Relaxed structures from a DFT study of Ni on Ga's site at the Ga core of the perfect 60° dislocation in GaP (F-43m)

They can include metastable forms and reference structures, such as a clean host or a free molecule. Learned potentials proposed many of the starting structures, and made any amorphous part.

The defect in the dipole's cell (Ga287NiP288, charge -3), relaxed in r2SCAN:
576
Lattice="18.2202 -18.9769 -0.8794 21.7806 18.9769 0.4988 0 0 15.4207" pbc="T T T"
P 22.126 -3.56 -0.008
Ga 17.622 -2.767 -0.019
Ga 24.348 -2.748 -0.003
P 20.066 -6.722 0.143
Ga 22.285 -5.928 0.121
P 15.471 -3.606 0.067
P 19.843 -16.209 0.198
Ga 22.129 -15.412 0.195
P 22.292 -13.038 0.221
Ga 24.565 -12.274 0.235
P 24.619 -9.878 0.211
Ga 20.113 -9.09 0.205
Ga 26.875 -9.062 0.248
P 26.88 -6.646 0.183
Ga 15.632 -5.955 0.205
Ga 29.135 -5.732 0.245
P 29.166 -3.293 0.154
Ga 15.442 -15.441 0.272
P 15.63 -13.073 0.318
Ga 17.842 -12.26 0.254
P 17.898 -9.893 0.251
P 10.663 -0.655 0.265
Ga 13.516 -9.129 0.368
P 13.468 -6.795 0.365
Ga 11.186 -2.925 0.388
P 11.323 -9.907 0.492
Ga 31.627 -2.529 0.48
Ga 9.107 -6.132 0.593
P 38.897 -0.421 0.634
P 6.884 -6.782 0.698
P 9.098 -3.841 0.711
Ga 4.98 -2.748 0.848
Ga 34.36 0.407 0.752
P 35.005 2.738 0.853
Ga 33.1 6.748 0.948
P 5.517 -0.426 1.041
P 31.995 -0.227 0.972
Ga 7.864 0.301 1.047
Ga 1.164 0.42 1.01
P 30.884 6.078 1.043
P 8.485 2.634 1.108
P 28.747 2.975 1.147
Ga 30.914 3.759 1.059
Ga 28.669 9.878 1.13
Ga 10.91 3.325 1.229
P 10.88 5.781 1.209
Ga 26.5 6.816 1.199
P 13.135 9.091 1.229
P 26.458 9.142 1.217
P 24.342 5.943 1.303
Ga 13.128 6.669 1.278
P 19.878 9.079 1.33
Ga 15.393 9.886 1.301
Ga 22.095 9.884 1.307
P 22.148 12.248 1.339
P 15.456 12.271 1.31
Ga 24.363 13.068 1.302
P 15.626 2.731 1.405
P 22.327 2.753 1.443
Ga 17.846 3.543 1.433
Ga 24.494 3.584 1.37
P 17.699 5.915 1.355
Ga 19.921 6.711 1.353
Ga 17.726 13.042 1.352
P 17.924 15.405 1.411
P 24.533 15.426 1.381
Ga 20.201 16.213 1.422
P 13.866 -0.508 1.495
P 27.211 -0.321 1.646
Ga 16.018 0.372 1.587
Ga 22.709 0.403 1.643
P 20.532 -0.419 1.662
P 18.76 -3.571 1.93
Ga 20.951 -2.767 1.891
P 25.582 -3.501 1.963
Ga 14.349 -2.808 1.977
Ga 27.847 -2.621 2.009
Ga 18.764 -15.411 2.133
Ga 21.181 -12.246 2.149
P 21.239 -9.873 2.134
Ga 23.48 -9.083 2.129
P 16.743 -6.744 2.132
P 23.449 -6.704 2.063
Ga 18.933 -5.932 2.063
Ga 25.688 -5.878 2.086
Ga 29.195 0.822 2.058
P 16.526 -16.235 2.171
P 18.943 -13.044 2.171
P 27.999 -9.907 2.194
Ga 16.796 -9.101 2.183
P 30.272 -6.602 2.204
Ga 14.561 -12.264 2.257
P 14.604 -9.913 2.28
Ga 12.371 -6.031 2.309
P 12.258 -3.71 2.293
Ga 10.225 -9.163 2.44
Ga 32.565 -5.857 2.35
P 32.734 -3.489 2.383
P 10.202 -6.853 2.494
Ga 35.065 -2.741 2.465
P 35.588 -0.415 2.568
Ga 37.847 0.396 2.562
Ga 5.845 -5.968 2.65
Ga 8.143 -2.97 2.679
P 5.932 -3.628 2.75
Ga 33.958 3.583 2.795
P 2.201 -0.394 2.937
Ni 31.238 0.596 2.883
P 31.818 2.76 2.911
P 34.148 5.934 2.85
P 8.761 -0.701 3.001
Ga 4.49 0.413 2.966
P 5.004 2.754 2.999
Ga 7.357 3.479 3.031
P 7.463 5.877 3.049
Ga 29.801 6.831 2.985
P 29.772 9.147 3.036
Ga 27.697 3.777 3.087
P 27.598 6.092 3.105
Ga 9.749 6.639 3.116
Ga 12.012 9.948 3.135
P 12.172 2.616 3.194
P 14.305 5.891 3.228
Ga 23.242 6.732 3.235
P 16.522 9.081 3.238
P 23.188 9.091 3.227
Ga 25.383 9.912 3.166
P 25.413 12.256 3.214
Ga 12.62 0.244 3.312
P 25.606 2.791 3.285
Ga 14.412 3.5 3.294
P 21.045 5.921 3.284
Ga 16.547 6.701 3.27
Ga 18.763 9.872 3.258
P 18.826 12.241 3.28
Ga 21.065 13.046 3.277
P 21.26 15.409 3.343
Ga 23.503 16.242 3.323
P 19.01 2.751 3.383
Ga 21.205 3.556 3.358
Ga 26.031 0.437 3.547
P 17.201 -0.422 3.561
P 23.863 -0.403 3.598
Ga 19.381 0.395 3.556
P 22.126 -3.559 3.847
Ga 17.623 -2.764 3.837
Ga 24.347 -2.742 3.844
P 15.473 -3.603 3.923
P 20.067 -6.72 3.998
P 26.89 -6.636 4.035
Ga 22.286 -5.925 3.974
P 29.207 -3.269 3.993
P 19.843 -16.208 4.053
Ga 15.468 -15.428 4.11
Ga 22.129 -15.411 4.05
P 22.294 -13.037 4.076
Ga 17.85 -12.254 4.106
Ga 24.567 -12.271 4.09
P 17.902 -9.889 4.105
P 24.623 -9.874 4.066
Ga 20.116 -9.087 4.059
Ga 26.879 -9.053 4.102
Ga 15.635 -5.953 4.06
Ga 29.147 -5.707 4.098
P 10.662 -0.655 4.121
P 15.642 -13.064 4.166
Ga 13.52 -9.123 4.22
P 13.47 -6.791 4.22
Ga 11.185 -2.925 4.243
P 11.327 -9.896 4.346
Ga 31.722 -2.52 4.294
Ga 9.106 -6.132 4.449
P 38.883 -0.413 4.496
P 32.373 -0.28 4.536
Ga 34.596 0.385 4.529
P 6.884 -6.783 4.555
P 9.097 -3.841 4.567
Ga 4.98 -2.747 4.703
P 35.051 2.743 4.669
Ga 29.415 0.731 4.826
Ga 30.911 3.808 4.784
Ga 33.105 6.762 4.786
P 5.517 -0.426 4.896
Ga 7.864 0.301 4.903
Ga 1.157 0.421 4.871
P 30.887 6.112 4.892
P 8.485 2.635 4.964
P 28.752 3.01 4.977
Ga 28.669 9.877 4.986
Ga 10.91 3.326 5.084
P 10.88 5.782 5.064
Ga 13.128 6.67 5.133
Ga 26.51 6.803 5.058
P 13.135 9.092 5.082
P 26.461 9.133 5.079
Ga 24.497 3.586 5.195
P 17.699 5.915 5.21
P 24.345 5.944 5.156
Ga 19.921 6.712 5.207
P 19.878 9.079 5.185
Ga 15.393 9.89 5.157
Ga 22.095 9.884 5.163
P 22.148 12.248 5.195
P 15.453 12.275 5.167
Ga 17.722 13.047 5.211
Ga 24.362 13.069 5.157
P 24.533 15.427 5.236
P 15.626 2.731 5.261
P 22.332 2.753 5.297
Ga 17.846 3.544 5.287
P 17.918 15.411 5.273
Ga 20.196 16.22 5.281
P 13.866 -0.508 5.35
P 27.319 -0.266 5.448
Ga 16.018 0.372 5.442
P 20.544 -0.416 5.521
Ga 22.726 0.402 5.496
Ga 20.955 -2.764 5.745
P 18.764 -3.568 5.786
P 25.594 -3.488 5.809
Ga 14.348 -2.809 5.832
Ga 27.85 -2.577 5.811
P 23.455 -6.697 5.916
Ga 18.936 -5.929 5.918
Ga 25.696 -5.868 5.934
P 16.532 -16.231 6.025
Ga 18.769 -15.408 5.99
P 18.946 -13.041 6.026
Ga 21.184 -12.243 6.004
P 21.242 -9.87 5.989
P 27.999 -9.907 6.048
Ga 16.801 -9.097 6.037
Ga 23.483 -9.078 5.982
P 16.746 -6.741 5.987
Ga 14.578 -12.254 6.106
P 14.609 -9.906 6.133
P 30.273 -6.606 6.056
P 12.258 -3.71 6.149
Ga 12.37 -6.032 6.164
Ga 32.564 -5.865 6.215
Ga 10.223 -9.164 6.294
P 32.724 -3.494 6.257
Ga 35.055 -2.742 6.33
P 10.201 -6.854 6.351
Ga 31.278 0.623 6.426
Ga 5.844 -5.968 6.506
Ga 8.143 -2.97 6.534
P 35.603 -0.418 6.469
Ga 37.86 0.398 6.451
P 5.931 -3.627 6.606
Ga 34.054 3.607 6.607
P 31.863 2.92 6.704
P 34.163 5.952 6.69
P 2.201 -0.393 6.795
Ga 4.49 0.414 6.822
Ga 29.798 6.828 6.835
P 8.759 -0.701 6.857
P 5.004 2.755 6.855
Ga 7.356 3.479 6.886
Ga 27.688 3.722 6.899
P 7.463 5.878 6.904
P 29.77 9.143 6.895
P 12.172 2.616 7.049
P 27.608 6.053 6.967
Ga 9.749 6.639 6.971
Ga 12.012 9.946 6.989
Ga 25.382 9.914 7.019
P 25.588 2.804 7.136
Ga 14.411 3.5 7.149
P 14.305 5.891 7.083
P 21.044 5.921 7.138
Ga 16.547 6.7 7.125
Ga 23.242 6.73 7.087
P 16.522 9.081 7.093
P 23.189 9.089 7.082
Ga 18.763 9.872 7.114
P 18.826 12.241 7.135
P 25.412 12.257 7.069
Ga 21.065 13.047 7.132
Ga 12.619 0.244 7.168
P 19.011 2.75 7.237
Ga 21.206 3.557 7.208
P 21.261 15.41 7.198
Ga 23.504 16.243 7.179
Ga 26.098 0.482 7.314
P 17.201 -0.423 7.415
P 23.923 -0.392 7.444
Ga 19.381 0.394 7.409
P 22.135 -3.552 7.7
Ga 17.623 -2.765 7.691
Ga 24.359 -2.737 7.689
Ga 22.292 -5.921 7.827
P 15.472 -3.604 7.778
P 29.178 -3.276 7.845
P 19.846 -16.207 7.911
Ga 22.131 -15.41 7.907
P 22.294 -13.036 7.931
Ga 24.567 -12.27 7.945
P 24.623 -9.874 7.92
Ga 20.118 -9.084 7.914
P 20.071 -6.716 7.853
P 26.887 -6.637 7.888
Ga 15.634 -5.954 7.914
Ga 29.144 -5.724 7.946
Ga 15.479 -15.428 7.963
P 15.641 -13.063 8.021
Ga 17.853 -12.253 7.961
P 17.903 -9.888 7.96
Ga 26.879 -9.056 7.955
P 10.661 -0.655 7.977
Ga 13.52 -9.126 8.074
P 13.469 -6.794 8.075
Ga 11.185 -2.925 8.098
P 11.326 -9.904 8.199
Ga 31.641 -2.6 8.169
Ga 9.106 -6.133 8.304
P 6.883 -6.783 8.411
P 9.097 -3.842 8.422
P 38.902 -0.419 8.368
P 32.209 -0.277 8.402
Ga 34.52 0.415 8.375
P 35.043 2.754 8.524
Ga 4.979 -2.747 8.559
Ga 33.113 6.753 8.636
Ga 1.168 0.422 8.735
Ga 30.915 3.786 8.658
P 30.892 6.093 8.739
P 5.513 -0.425 8.754
Ga 7.861 0.301 8.759
P 8.484 2.635 8.819
P 28.746 3.018 8.843
Ga 28.668 9.877 8.842
Ga 10.909 3.325 8.939
P 10.88 5.781 8.919
Ga 26.509 6.8 8.9
P 13.135 9.09 8.938
P 26.462 9.13 8.93
P 24.344 5.943 9.012
Ga 13.128 6.668 8.988
P 19.877 9.079 9.041
Ga 15.394 9.881 9.015
Ga 22.095 9.884 9.017
P 15.456 12.266 9.024
Ga 24.362 13.07 9.013
P 15.627 2.73 9.115
P 22.327 2.751 9.15
Ga 17.847 3.543 9.141
Ga 24.487 3.586 9.056
P 17.699 5.914 9.065
Ga 19.92 6.711 9.062
P 22.147 12.248 9.05
Ga 17.725 13.041 9.068
P 17.922 15.405 9.13
P 24.532 15.428 9.093
Ga 20.201 16.215 9.139
P 13.866 -0.509 9.204
Ga 16.018 0.371 9.296
Ga 22.737 0.402 9.33
P 20.552 -0.416 9.368
P 27.181 -0.339 9.358
P 18.765 -3.568 9.639
Ga 20.956 -2.764 9.597
Ga 29.091 0.872 9.632
P 25.586 -3.503 9.667
Ga 14.348 -2.809 9.687
Ga 27.853 -2.642 9.707
Ga 18.767 -15.41 9.846
P 21.24 -9.871 9.844
Ga 23.482 -9.082 9.838
P 16.746 -6.741 9.842
P 23.452 -6.701 9.772
Ga 18.937 -5.929 9.772
Ga 25.692 -5.882 9.792
P 16.524 -16.232 9.882
P 18.943 -13.042 9.882
Ga 21.183 -12.245 9.859
P 27.998 -9.908 9.903
Ga 16.802 -9.096 9.892
P 30.27 -6.606 9.91
Ga 14.584 -12.25 9.964
P 14.609 -9.905 9.989
Ga 12.37 -6.034 10.019
P 12.257 -3.712 10.003
Ga 10.226 -9.167 10.149
Ga 32.562 -5.871 10.062
P 32.718 -3.489 10.11
P 10.202 -6.857 10.205
Ga 35.06 -2.745 10.181
P 35.55 -0.409 10.305
Ga 37.835 0.399 10.294
Ga 5.844 -5.968 10.361
Ga 8.144 -2.97 10.389
Ga 31.358 0.675 10.409
P 5.932 -3.628 10.46
Ga 34.084 3.626 10.477
P 31.884 2.958 10.585
P 34.165 5.963 10.551
P 8.762 -0.702 10.711
P 2.199 -0.393 10.66
Ga 4.489 0.414 10.683
P 5.003 2.755 10.713
Ga 7.356 3.479 10.742
Ga 29.807 6.82 10.692
P 29.773 9.137 10.747
Ga 27.666 3.764 10.787
P 7.462 5.878 10.76
P 27.604 6.078 10.822
Ga 9.749 6.637 10.826
Ga 12.012 9.942 10.844
P 12.172 2.615 10.904
P 14.305 5.89 10.938
Ga 23.24 6.73 10.943
P 23.188 9.089 10.936
Ga 25.382 9.911 10.872
P 25.413 12.254 10.922
Ga 12.62 0.243 11.022
P 25.581 2.801 10.997
Ga 14.412 3.499 11.004
P 21.044 5.918 10.993
Ga 16.548 6.697 10.981
P 16.523 9.076 10.95
Ga 18.763 9.87 10.97
P 18.826 12.239 10.993
Ga 21.065 13.045 10.989
Ga 23.503 16.243 11.036
P 19.01 2.749 11.092
Ga 21.204 3.554 11.065
P 21.26 15.409 11.058
Ga 26.01 0.471 11.249
P 17.203 -0.423 11.268
P 23.865 -0.411 11.313
Ga 19.385 0.393 11.259
Ga 17.623 -2.766 11.545
P 15.472 -3.605 11.633
P 22.127 -3.56 11.556
Ga 24.351 -2.752 11.553
P 20.067 -6.72 11.708
P 26.883 -6.643 11.747
Ga 22.287 -5.927 11.684
P 29.175 -3.29 11.723
P 19.835 -16.209 11.769
Ga 15.478 -15.43 11.827
Ga 22.125 -15.412 11.763
P 22.291 -13.038 11.787
Ga 17.85 -12.255 11.818
Ga 24.565 -12.273 11.801
P 17.901 -9.89 11.816
P 24.62 -9.877 11.776
Ga 20.116 -9.088 11.77
Ga 26.877 -9.062 11.813
Ga 15.634 -5.955 11.77
Ga 29.142 -5.74 11.81
P 10.663 -0.656 11.83
P 15.639 -13.064 11.88
Ga 13.519 -9.127 11.932
P 13.469 -6.794 11.93
Ga 11.186 -2.927 11.953
Ga 31.646 -2.624 12.041
P 11.325 -9.904 12.056
Ga 9.107 -6.134 12.159
P 38.857 -0.411 12.227
P 6.884 -6.787 12.264
P 9.097 -3.843 12.276
P 32.226 -0.307 12.32
Ga 34.533 0.41 12.258
Ga 4.982 -2.747 12.413
P 35.042 2.752 12.393
Ga 33.111 6.753 12.505
P 5.522 -0.427 12.607
Ga 7.867 0.301 12.613
Ga 1.143 0.422 12.591
Ga 30.905 3.789 12.56
P 30.888 6.095 12.604
P 8.486 2.635 12.674
P 28.737 3.016 12.704
Ga 28.67 9.872 12.697
Ga 10.911 3.325 12.794
P 10.88 5.781 12.774
Ga 13.128 6.668 12.843
Ga 26.504 6.806 12.769
P 13.135 9.09 12.793
P 26.46 9.134 12.786
Ga 24.485 3.588 12.928
P 17.699 5.912 12.921
P 24.341 5.944 12.868
Ga 19.92 6.708 12.917
P 19.878 9.076 12.895
Ga 15.393 9.885 12.867
Ga 22.096 9.882 12.872
P 22.15 12.245 12.904
P 15.453 12.273 12.878
Ga 17.722 13.045 12.922
Ga 24.363 13.069 12.865
P 24.536 15.425 12.945
P 15.626 2.729 12.97
P 22.325 2.751 13.008
Ga 17.846 3.541 12.998
P 17.913 15.413 12.989
Ga 20.193 16.219 12.994
P 13.867 -0.51 13.059
Ga 16.019 0.371 13.15
P 20.536 -0.42 13.228
P 27.168 -0.338 13.229
Ga 22.714 0.401 13.208
P 18.762 -3.57 13.495
P 25.577 -3.507 13.527
Ga 14.348 -2.81 13.542
Ga 20.953 -2.767 13.456
Ga 29.089 0.869 13.521
P 23.448 -6.705 13.628
Ga 18.934 -5.932 13.628
Ga 27.84 -2.646 13.582
P 16.508 -16.236 13.75
Ga 18.754 -15.414 13.706
P 18.938 -13.046 13.74
Ga 21.178 -12.248 13.716
P 21.237 -9.874 13.7
Ga 16.8 -9.099 13.749
Ga 23.479 -9.085 13.694
P 16.744 -6.743 13.698
Ga 25.688 -5.887 13.652
Ga 14.577 -12.254 13.824
P 14.607 -9.908 13.846
P 27.998 -9.91 13.76
P 30.27 -6.609 13.772
Ga 12.37 -6.034 13.875
Ga 32.561 -5.865 13.922
P 12.257 -3.712 13.859
Ga 10.224 -9.167 14.008
P 32.71 -3.488 13.986
Ga 35.044 -2.738 14.042
P 10.201 -6.858 14.06
Ga 5.845 -5.968 14.215
Ga 8.144 -2.97 14.244
P 35.488 -0.399 14.217
Ga 37.792 0.397 14.17
P 5.933 -3.628 14.315
Ga 31.341 0.651 14.349
Ga 34.069 3.615 14.354
P 34.16 5.956 14.414
P 2.205 -0.397 14.5
Ga 4.493 0.413 14.53
P 31.872 2.945 14.467
P 8.762 -0.701 14.566
P 5.004 2.754 14.565
Ga 7.357 3.478 14.596
P 7.462 5.877 14.615
Ga 29.804 6.818 14.563
P 29.772 9.136 14.604
Ga 27.68 3.756 14.682
P 27.602 6.075 14.68
Ga 9.749 6.636 14.681
Ga 12.012 9.941 14.701
Ga 25.38 9.917 14.727
P 12.173 2.615 14.759
P 14.305 5.891 14.793
P 21.043 5.919 14.849
Ga 16.548 6.699 14.835
Ga 23.239 6.73 14.802
P 16.523 9.079 14.803
P 23.188 9.089 14.792
Ga 18.764 9.869 14.822
P 18.828 12.238 14.843
P 25.413 12.259 14.777
Ga 21.067 13.044 14.84
Ga 12.621 0.243 14.877
P 19.009 2.749 14.948
P 25.585 2.801 14.857
Ga 14.412 3.5 14.859
Ga 21.203 3.555 14.925
P 21.264 15.406 14.905
Ga 23.507 16.24 14.887
P 17.197 -0.425 15.124
Ga 19.376 0.393 15.119
Ga 26.015 0.469 15.137
P 23.863 -0.407 15.172
